First-principles data

We ran PET-OMat-S (machine-learned potential) on Al1 As5 In6 N2 (space group Cm) and found that its energy of formation is -0.1 eV/atom.
We ran PBEsol on Pd3Ni3GeSi2 (space group Pm) (-3% uniaxial strain along [100]) and found that its calculated band gap is 0.0 eV.
When CrTaTe4 (space group P2/m) (+2% uniaxial strain along [010]) is calculated with LDA, the density of states within about 0.2 eV of the Fermi level is 0.483 states/eV per atom, the spin polarisation near the Fermi level is 1.88 % and the largest spin moment on one atom is 2.466 μB.
Measurements on InN (P63mc) find a Debye temperature of 660 K (298 K). We ran WC on rock salt InN (space group Fm-3m) and found that its longitudinal speed of sound in a polycrystal is 6.026 km/s, its transverse speed of sound in a polycrystal is 3.498 km/s and its elastic Debye temperature is 493.5 K.
We ran GLLB-SC on Hf3Si3N8 (space group C2) and found that its mean electron mass is 0.73 m_e.
We ran PBEsol on Co2 Mn2 N1 (space group P4/mmm) (-1% biaxial strain in the (110) plane) and found that its volume is 10 Å³/atom.
We ran r2SCAN on In2Ga3Sb5 (space group Imm2) (-1.2% uniaxial strain along [100]) and found that its volume is 31 Å³/atom.
When CdZnSnO4 (space group Pmma) is calculated with PBE, the mean electron mass is 0.14 m_e.